- 4H-carborundum (P6₃mc), barium replacing silicon (BaSi), 4H polytype, quasi-cubic (k) Si site, charge -2, no free-carrier scattering, 1e20 defects/cm³, averaged over directions: r²SCAN + T-matrix and Boltzmann transport (remark: this method missed its lab check on dopants that give free carriers; the defect's scattering is probably a little low) lattice thermal conductivity reduction at 300 K 71 %, additional thermal resistivity at 300 K 5.7 m K/kW
- monoclinic hafnium(IV) oxide, calcium replacing hafnium (CaHf), charge -2, no free-carrier scattering, 1e20 defects/cm³, averaged over directions: PBEsol (partly with r²SCAN force constants) + T-matrix and Boltzmann transport (remark: the same calculation in r2SCAN missed its lab check on dopants that give free carriers; the defect's scattering is probably a little low; the host's anharmonic force constants fit less well than usual) lattice thermal conductivity reduction at 300 K 12 %, additional thermal resistivity at 300 K 10 m K/kW
- zinc-blende Ge₀.₅Si₀.₅, tantalum replacing germanium (TaGe), ordered model, charge -1, 2 unpaired electrons, no free-carrier scattering, 1e20 defects/cm³: HSE06 (partly with r²SCAN force constants) + T-matrix and Boltzmann transport (remark: the same calculation in r2SCAN missed its lab check on dopants that give free carriers; leaves out scattering by the defect's spin or reorientation; from a small supercell, whose images affect the defect strongly; the real, disordered material conducts heat much less well) lattice thermal conductivity reduction at 300 K 70 %, additional thermal resistivity at 300 K 18 m K/kW
- MgO (Fm-3m), interstitial Cu, charge +1, no free-carrier scattering, 1e20 defects/cm³: PBEsol (partly with r²SCAN force constants) + T-matrix and Boltzmann transport (remark: the same calculation in r2SCAN missed its lab check on dopants that give free carriers; the defect's scattering is probably a little low; may not be converged in the phonon mesh; rough, as an atom is too loosely held to be harmonic) lattice thermal conductivity reduction at 300 K 39 %, additional thermal resistivity at 300 K 12 m K/kW
- aluminium nitride (AlN), tantalum interstitial (Taᵢ), charge +5, no free-carrier scattering, 1e20 defects/cm³, averaged over directions: HSE06 (partly with r²SCAN force constants) + T-matrix and Boltzmann transport (remark: the same calculation in r2SCAN missed its lab check on dopants that give free carriers; the defect's scattering is probably a little low) lattice thermal conductivity reduction at 300 K 79 %, additional thermal resistivity at 300 K 11 m K/kW
- cubic diamond (carbon), cadmium at a substitutional site (CdC), charge +1, 3 unpaired electrons, no free-carrier scattering, 1e20 defects/cm³: PBEsol (partly with r²SCAN force constants) + T-matrix and Boltzmann transport (remark: the same calculation in r2SCAN missed its lab check on dopants that give free carriers; leaves out scattering by the defect's spin or reorientation; from a small supercell, whose images affect the defect strongly) lattice thermal conductivity reduction at 300 K 79 %, additional thermal resistivity at 300 K 1.6 m K/kW
- IGZO (ZnInGaO₄) (R3m), lithium interstitial (Liᵢ), ordered model, charge +1, no free-carrier scattering, 1e20 defects/cm³, averaged over directions: HSE06 (partly with r²SCAN force constants) + T-matrix and Boltzmann transport (remark: the same calculation in r2SCAN missed its lab check on dopants that give free carriers; the defect's scattering is probably a little low; the real, disordered material conducts heat much less well; probably a little high, from the phonon mesh) lattice thermal conductivity reduction at 300 K 12 %, additional thermal resistivity at 300 K 5.5 m K/kW
- monoclinic gallium sesquioxide, cobalt replacing gallium (CoGa), octahedral Ga site, neutral, 1e20 defects/cm³, averaged over directions: PBEsol (partly with r²SCAN force constants) + T-matrix and Boltzmann transport (remark: the same calculation in r2SCAN missed its lab check; probably a little high, from the phonon mesh) lattice thermal conductivity reduction at 300 K 4.2 %, additional thermal resistivity at 300 K 2.6 m K/kW